{"formula": "MnZn intermetallic", "sg": "#221", "xc": "DFT-PBEsol", "remark": "doubtful", "spin polarisation near the Fermi level [%]": -44.56}
{"formula": "VCo₂Al intermetallic", "sg": "#225", "case": "neutral vanadium vacancy defect, simulation box of 32 atoms", "xc": "DFT (r2SCAN)", "remark": "doubtful: the average over energy may be far from the value at the Fermi level itself, and can even change the other way", "spin polarisation near the Fermi level [%]": 62.36}
{"formula": "MnFeCo₂ intermetallic", "sg": "#71", "case": "(0 1 0) slab, 4.1 Å thick layer", "xc": "DFT-PBE", "spin polarisation near the Fermi level [%]": -49.07, "largest spin moment on one atom [μB]": 3.426}
{"formula": "Fe₅Co intermetallic", "sg": "#65", "case": "(0 1 0) slab, 6.0 Å thick layer", "xc": "DFT-PBEsol", "spin polarisation near the Fermi level [%]": -47.56, "largest spin moment on one atom [μB]": 2.626}
{"formula": "Mn₄Ru₂SiGe", "sg": "#115", "xc": "rev-vdW-DF2", "remark": "doubtful: the average over energy may be far from the value at the Fermi level itself, and can even change the other way", "spin polarisation near the Fermi level [%]": 70.82}
{"formula": "Ni₂Cu₃ intermetallic", "sg": "#71", "case": "(0 0 1) slab, 12.7 Å thick layer", "xc": "DFT-PBE", "remark": "doubtful", "spin polarisation near the Fermi level [%]": -23.61}
{"formula": "strontium iron arsenide SrFe₂As₂", "sg": "#139", "case": "neutral strontium vacancy defect, simulation box of 25 atoms", "xc": "DFT-PBE", "remark": "doubtful: the cells may be in different spin or electronic states, so their differences needn't come from the stated change", "spin polarisation near the Fermi level [%]": -6.26, "net spin moment of the cell [μB]": 0.538, "largest spin moment on one atom [μB]": 1.093}
{"formula": "Fe₂CoPd intermetallic", "sg": "#123", "case": "(1 1 0) slab, 7.6 Å thick layer", "xc": "DFT-PBEsol", "remark": "doubtful", "spin polarisation near the Fermi level [%]": -54.44}
{"formula": "hafnium zirconium vanadium nitride HfZrVN₃", "sg": "#156", "case": "tungsten dopant on a zirconium site, 1 in every 4 substituted", "xc": "SCAN", "spin polarisation near the Fermi level [%]": -20.24, "net spin moment of the cell [μB]": 0.701, "largest spin moment on one atom [μB]": 1.611}
{"formula": "Zr2TiN3", "sg": "P-3m1", "case": "Mn substituting for Ti, 1 in 4", "xc": "DFT-PBEsol", "spin polarisation near the Fermi level [%]": 13.03}
{"formula": "β-TiCl₃", "case": "neutral titanium interstitial, simulation box of 24 atoms", "xc": "PBE+D3(BJ)", "remark": "doubtful", "spin polarisation near the Fermi level [%]": 61.11}
{"formula": "awaruite (Ni₃Fe)", "case": "(1 1 1) slab, 6.1 Å thick layer", "xc": "DFT-PBE", "remark": "doubtful", "spin polarisation near the Fermi level [%]": -55.39}
{"formula": "Fe₃Co₃NiPd₂ intermetallic", "sg": "#157", "case": "(101̄0) slab, 11.5 Å thick layer", "xc": "DFT-PBEsol", "spin polarisation near the Fermi level [%]": -68.76}
{"formula": "Li₂Fe₂PSb", "sg": "#99", "xc": "DFT-PBE", "spin polarisation near the Fermi level [%]": -32.53, "largest spin moment on one atom [μB]": 0.429}
{"formula": "α-Fe2O3", "sg": "R-3c", "case": "P substituting for O, 16.7% P", "xc": "DFT-PBEsol", "spin polarisation near the Fermi level [%]": -43.86, "net spin moment of the cell [μB]": 8.935, "largest spin moment on one atom [μB]": 2.909}
{"formula": "cerium manganese germanide CeMn₂Ge₂", "sg": "#139", "case": "neutral cerium-on-manganese antisite, simulation box of 25 atoms", "xc": "DFT-PBEsol", "remark": "doubtful", "spin polarisation near the Fermi level [%]": -15.63, "net spin moment of the cell [μB]": 16.74}
{"formula": "PdNi₃ intermetallic", "sg": "#123", "case": "silver dopant on a palladium site, 25% Ag-doped", "xc": "DFT-PBE", "remark": "doubtful: the average over energy may be far from the value at the Fermi level itself, and can even change the other way", "spin polarisation near the Fermi level [%]": -64.48}
{"formula": "MnFeNi₂ intermetallic", "sg": "#119", "case": "(1 0 0) slab, 3.6 Å thick layer", "xc": "DFT (LDA)", "remark": "doubtful", "spin polarisation near the Fermi level [%]": -61.46}
{"formula": "CeTe3", "sg": "Cmcm", "case": "sheet, 1 layer", "xc": "DFT (LDA)", "spin polarisation near the Fermi level [%]": 85.46, "largest spin moment on one atom [μB]": 0.610}
{"formula": "Fe2PtPd", "sg": "Pmmm", "case": "(110) surface, 4.3 Å film", "xc": "DFT (LDA)", "remark": "doubtful", "spin polarisation near the Fermi level [%]": -56.17}
{"formula": "TiAg₃ intermetallic", "sg": "#221", "xc": "DFT-PBEsol", "spin polarisation near the Fermi level [%]": 44.11, "largest spin moment on one atom [μB]": 1.288}
{"formula": "bismuth selenide Bi₂Se", "sg": "#164", "case": "molybdenum dopant on a bismuth site (site 2 of 4), 12.5% Mo-doped", "xc": "PW91", "spin polarisation near the Fermi level [%]": 17.13}
{"formula": "Mo₂Fe intermetallic", "sg": "#69", "xc": "DFT-PBE", "spin polarisation near the Fermi level [%]": 4.44, "largest spin moment on one atom [μB]": 2.207}
{"formula": "bcc Fe", "sg": "Im-3m", "xc": "DFT-PBE", "remark": "doubtful", "spin polarisation near the Fermi level [%]": 22.88}